With rev-vdW-DF2, we obtain for the band of the O-H stretch of weakly hydrogen-bonded OH bonded to Si (one mode per cell) at the reacting site after the step O-SiMe3* + GaMe3 → O-GaMe2* + SiMe4 (earlier: SiMe3(NMe2) binds at O-H and loses NMe2 as HNMe2) on α-cristobalite SiO2(101) surface with 4.9 single silanol groups per nm² (1.6 nm² cell) (remark: the product may have lower forms) an average length of the stretching bonds of 0.986 Å.